Simulation summary

| formula | symmetry | theory | hyperbolic window width [eV] | average imaginary part of the interband relative permittivity (800–2500 nm) |
|---|---|---|---|---|
| AgZn₄Al | C2/c, No. 15 | r2SCAN | 0.00 | 41 |